## LaYTa2O8 (P2)
PW91 results
computed largest eigenvalue gap in the neighborhood of the Fermi level: 3.966 eV
computed occupied-unoccupied gap: 3.966 eV

## HfTi3Si4 (Pm), Ge substituting for Si (site 4 of 4), 6.25% Ge
rev-vdW-DF2 results
electronic density of states near the Fermi level (within about 0.4 eV): 0.399 states/eV per atom

## SrCaPBr (P4/mmm), (110) face, 12.3 Å thick layer
PBEsol results
computed band-gap energy: 0.44 eV

## ordered In0.2Ga0.8Sb (R3m), (11-20) face, 4.4 Å thick layer
PBEsol results
average nearest-neighbor distance: 2.628 Å
film thickness t from the outermost nuclear positions: 3.130 Å
shortest interatomic distance: 2.606 Å

## WMoSe2Te2 (Cm)
LDA results
remark: doubtful: it includes the strain energy of another functional's geometry
formation enthalpy: -0.42 eV/atom

## SrBiO2Cl (Cmcm), (100) face, 11.4 Å thick layer
PBEsol results
CBM depth below vacuum: 4.35 eV

## ordered PtGe0.5Si0.5 (Pmc2_1), (110) face, 9.3 Å thick layer
PET-MAD-S 1.6 (machine-learned potential) results
surface energy: 1.08 J m⁻²

## TaNbP2 (Pc)
PET-MAD-S 1.6 (machine-learned potential) results
cell volume per atom: 15.9 Å3/atom

## AlB2-type MnB2 (P6/mmm), neutral boron self-interstitial, 24-site supercell, μ_B at the B-rich limit
PET-OMat-S (machine-learned potential) results
E_f: 3.66 eV

## SrAg2, (110) film, ~8 Å thick, outermost Ag replaced by Li
PBE results
WF: 2.68 eV

## InAl4BN6 (Cm)
MACE-MPA-0 (machine-learned potential) results
formation enthalpy: -0.97 eV/atom

## MgTe (P6_422), (10-10) face, 10.3 Å thick layer
HSE06@PBE results
CBM depth below vacuum: 3.35 eV